Computed values

HSE06 hybrid DFT predicts that SnSr<sub>3</sub>N (space group P6<sub>3</sub>/mmc) has a computed bandgap of 0.00 eV.